Simulation summary

- Al3Ag4MgBa2 [P-4m2]: r²SCAN energy of formation -0.2 eV/atom
- PtC10N2H8Br2Cl2 [P-1]: r2SCAN+rVV10 energy of formation -0.1 eV/atom
- PuPbLi2Cl8 [P-1]: r2SCAN+rVV10 energy of formation -1.9 eV/atom
- Pd2Fe2Ti3As4 [Pm]: r²SCAN energy of formation -0.7 eV/atom